DFT results

- NH2-terminated α-cristobalite SiO2(101) at 4.9 NH2 nm⁻², etch step (*O)3Si(NH2) + HCl(g) → (*O)2SiCl(NH2) + *OH (HCl breaking the Si-O back bond), 1.63 nm² cell: r²SCAN+rVV10 (remark: the surface is metastable, as it has a lower form; charges from the smooth valence density) total Bader charge Q of the gas-derived atoms in the TS structure -0.09 e, net charge of the gas-derived atoms from Bader analysis of the adsorbed product state -0.12 e
- bare α-Al2O3(0001), reaction SiH2(NEt2)2 → SiH2(NEt2)* + NEt2* (dissociative adsorption), 1.37 nm² cell: r²SCAN+rVV10 (remark: charges from the smooth valence density) adsorbed-product Bader charge summed over the atoms from the gas 0.04 e
- m-HfO2(-111) surface, adsorbate-free, reaction AlCl3 → AlCl2* + Cl* (dissociative adsorption), 1.31 nm² cell: r²SCAN+rVV10 (remark: the saddle covers only a later part of the step; charges from the smooth valence density) Bader net charge of the atoms supplied by the gas, at the transition state 0.16 e